Simulation summary

Task: estimate the r2SCAN result for BaCaMg₄P₄ (P3̄m1).
Answer: ρ 2.84 g/cm^3, energy above the convex hull of competing phases 5 meV/atom and cohesive energy of the solid 3.58 eV/atom

Task: estimate the r2SCAN result for elpasolite Rb₂NaCuF₆.
Answer: ρ 4.23 g/cm^3, energy above the convex hull of competing phases -54 meV/atom and cohesive energy of the solid 3.77 eV/atom

Q: What does r2SCAN give for Nb₂RhB₂H (P4/mbm)?
A: The ρ is 8.43 g/cm^3, the energy above the convex hull of competing phases is 83 meV/atom, the cohesive energy of the solid is 6.06 eV/atom and the Fermi-level density of states is 0.50 per eV per atom.

Task: estimate the r²SCAN+rVV10 result for CaICl (P3̄m1).
Answer: atomic volume 33.5 Å³ per atom